Computed values

When a single F-for-O substitution in a low-density model of amorphous InGaZnO4 at 4.75 g/cm³ (at an O site originally bonded to Ga at 1.82 Å, In at 2.07 Å, In at 2.17 Å) is calculated with HISS (remark: a learned potential made the glass; not checked against measurements; one site in one model), the O-vacancy filling reaction energy vs. ½F2 (q_empty = 0, q_filled = +1, EF at CBM, favorable below zero) is -3.87 eV and the O-vacancy filling reaction energy vs. ½F2 (q_empty = +2, q_filled = +1, EF at CBM, favorable below zero) is -6.64 eV.